formula	symmetry	case	functional	remark	result
CH2ClCHCl⁺ + H + 2e⁻ channel in electron ionization of gaseous CH2ClCH2Cl	-	parent molecule: 1,2-dichloroethane	PBE0-D3(BJ)//ωB97X-D3(BJ)	-	thermodynamic threshold (T = 0 K) 12.11 eV
alpha-alumina	R-3c, rhombohedral	C_Al-Si_Al complex, C3-symmetric defect with net charge 0	RPBE at r2SCAN's lattice	-	mean C–O distance (defect C to 3 O neighbours) 1.507 Å; mean Si–O distance (defect Si to 3 O neighbours) 1.763 Å
reaction cyclo[CH2CH2CHCHCH]* → CpH* + H* on Ni/Si-terminated NiSi(010) (axes b < a < c)	-	-	harmonic transition-state theory on r2SCAN+rVV10//rev-vdW-DF2	the same calculation in rev-vdW-DF2 missed its lab check on barriers	log10 of the forward rate coefficient in s⁻¹ at 200 °C 10.6; log10 of the forward rate coefficient in s⁻¹ at 300 °C 11.1; log10 of the forward rate coefficient in s⁻¹ at 400 °C 11.4; common logarithm of the rate constant of the back reaction in s⁻¹ per site, at 300 °C and unit coverages 5.7
wurtzite-structure GaN containing 8.33 at.% calcium and 8.33 at.% hafnium relative to total cations	-	(0001) film, equibiaxial strain 0%, one SQS realization, cell contents Ga40Ca4Hf4N48	r2SCAN	not checked against measurements	thickness-mode electromechanical coupling coefficient kt² 3.3 %